Computed values

compound, space group, system, theory, remark, result
Cr4CoGaS8, F-43m, -, MS0, -, largest single-site spin moment (m_max) 2.852 Bohr magnetons
magnesium mercury zinc sulfide (MgHg2ZnS4), "R3m, rhombohedral", "Au dopant on a Zn site, 1 in 4", HISS, doubtful, total spin magnetic moment of the cell 1 Bohr magnetons
CsCl-type PdAl, -, "Ti dopant on an Al site, 1 in 16", MACE-MPA-0 (machine-learned potential), -, substitution energy E_sub 0.77 eV
Ca3Zn2Ge4, C2/m, "(110) surface, 11.7 Å film", r2SCAN+SOC, -, N(E) within ~0.2 eV of E_F 0.271 states/eV per atom
beta-InSe, P63/mmc, "Ga substituting for In, 1 in 16", DFT-LDA, doubtful: it includes the strain energy of another functional's geometry, substitution energy E_sub -0.01 eV
rubidium sodium copper phosphide (RbNaCuP), "P21/m, monoclinic", -, HSE06 hybrid DFT, -, electron effective mass 0.29 mₑ
lithium calcium gallium nitride (LiCaGaN2), "P21/c, monoclinic", "(010) slab, 10.3 Å film", HSE06 hybrid DFT, -, calculated minimum direct energy gap 2.727 eV
molybdenum ruthenium cobalt silicide (Mo3RuCo2Si3), "P3m1, trigonal", "(11-20) slab, 5.9 Å film", r2SCAN meta-GGA, -, N(E) within ~0.2 eV of E_F 0.659 states/eV per atom